First-principles data

Within r2SCAN+U, monoclinic NaFeGa₄O₈ (Pm) is found to have a formation energy from the elements of -2.07 eV atom⁻¹.
Within DFT (r2SCAN), Ca2Gd2O5 (C2/m) is found to have a formation energy from the elements of -3.43 eV atom⁻¹.
orthorhombic Al₉P (Cmcm) was studied in DFT (r2SCAN), where its mass density equals 2.60 g/cm³, its energy relative to competing phases equals 66 meV/atom, its E_coh per atom equals 3.65 eV atom⁻¹ and its density of states at the Fermi energy equals 0.29 per eV per atom.
Within r2SCAN+U, orthorhombic CrVO₄ (chromium vanadate) (Pmn2₁) is found to have a mass density of 4.64 g/cm³ and an energy relative to competing phases of 44 meV/atom.
Within DFT-PBEsol, tetragonal Ba₈Sc₂Cr₄Hf₅V₂As₂O₂₀ (P4/mmm) is found to have a cell volume per atom of 15.1 A^3/atom.
monoclinic SnSiO₄ (P2₁) was studied in r2SCAN+rVV10, where its formation energy from the elements equals -2.39 eV atom⁻¹.
tetragonal SrAl₃B (P4mm) was studied in DFT (r2SCAN), where its magnetization M equals 0.00 μB per atom.
the monoclinic NaNi₄O₈(001) surface (C2/m) was studied in DFT (r2SCAN), where its work function Φ equals 6.01 eV.
Within r2SCAN+U+rVV10, FePdSbO5 (Imma) is found to have a mass density of 5.61 g/cm³ and an energy relative to competing phases of 243 meV/atom.
KSrNbVO6 (I4122) was studied in DFT (r2SCAN), where its mass density equals 5.02 g/cm³, its energy relative to competing phases equals 42 meV/atom, its E_coh per atom equals 5.96 eV atom⁻¹ and its density of states at the Fermi energy equals 0.09 per eV per atom.
Within DFT (r2SCAN), Nb4Si (C2/m) is found to have a formation energy from the elements of -0.34 eV atom⁻¹.
monoclinic Fe₁₈Al₂₀Si (P2/m) was studied in DFT (r2SCAN), where its mass density equals 5.10 g/cm³, its E_coh per atom equals 4.32 eV atom⁻¹ and its density of states at the Fermi energy equals 0.45 per eV per atom.